Simulation summary

[derived from G₀W₀@r2SCAN (with r2SCAN's spin-orbit coupling added)] tetragonal As2Ca3H4Zn2 (I4/mmm): theoretical G0W0+SOC band-gap mismatch relative to a target of 0.95 eV = 0.76 eV